crystal, space group, method, remark, result
NbLuO3, P-1, r2SCAN, -, net magnetization 0.00 μ_B/atom
Mn4CdO5, I-4, r2SCAN+U, -, K0 117 GPa
AuMnTiP, Pm, r2SCAN+rVV10, -, volumetric mass density 8.65 g/cm^3; formation energy with respect to competing phases 63 meV atom⁻¹; cohesive energy 4.72 eV/atom; DOS at EF 0.41 per eV per atom
Ga6CdGeAs8 (3 3 1) surface, F-43m, r2SCAN, -, surface energy 0.74 J m-2
ZnCr3, Pm-3n, r2SCAN, -, maximum magnetic moment on an individual atom 2.98 Bohr magnetons; μ0M 0.00 T; magnitude of the spin polarization at the Fermi level 0.00 %; ferromagnetic stabilization energy relative to the lowest competing magnetic order -349 meV per magnetic atom
SnInMn4MoNb (1 1 3) surface, P4/mmm, r2SCAN, -, surface energy 1.47 J m-2
Ti3Te7, C2/m, "PET-MAD, harmonic, on a structure that the potential relaxed and DFT didn't", -, "lowest zone-center optical phonon frequency (MLIP, imaginary shown as negative) 4 cm-1; highest zone-centre mode wavenumber from an ML force field neglecting LO/TO splitting 276 cm-1; MLIP-predicted frequency of the softest cell-doubling mode (negative for an unstable mode) 2 cm-1; imaginary soft-mode frequency from an ML potential (most negative value, 0 if none) 0 cm-1; MLIP maximum phonon frequency 277 cm-1; average vibrational frequency calculated with a machine-learned force field 120 cm-1"
Al3NiSiN5, R3m, r2SCAN, -, net magnetization 0.00 μ_B/atom
V2Mg4CuO10, C2/m, HSE06, -, mean atomic volume 10.8 Å3/atom
LiScRhSb, F-43m, HSE06, -, calculated minimum direct band gap 1.48 eV
MoIn2O3, P-1, r2SCAN, the magnetic order is undecided, maximum magnetic moment on an individual atom 0.12 Bohr magnetons; μ0M 0.01 T; magnitude of the spin polarization at the Fermi level 2 %; ferromagnetic stabilization energy relative to the lowest competing magnetic order 0.0 meV per magnetic atom
RuAlBiTe5, Pmn21, "PET-MAD, harmonic, on a structure that the potential relaxed and DFT didn't", -, "lowest zone-center optical phonon frequency (MLIP, imaginary shown as negative) 4 cm-1; highest zone-centre mode wavenumber from an ML force field neglecting LO/TO splitting 390 cm-1; MLIP-predicted frequency of the softest cell-doubling mode (negative for an unstable mode) 2 cm-1; imaginary soft-mode frequency from an ML potential (most negative value, 0 if none) 0 cm-1; MLIP maximum phonon frequency 391 cm-1; average vibrational frequency calculated with a machine-learned force field 135 cm-1"
MgPdV2O6, P1, r2SCAN+U, -, maximum magnetic moment on an individual atom 0.76 Bohr magnetons; μ0M 0.00 T; ferromagnetic stabilization energy relative to the lowest competing magnetic order -1 meV per magnetic atom
AuTcScLu, P4/nmm, PBEsol, -, mean atomic volume 18.4 Å3/atom
Be2B2O5, C2, r2SCAN, -, E_form -2.69 eV/atom
ScAg2SbO5, P-1, r2SCAN+rVV10, -, net magnetization 0.00 μ_B/atom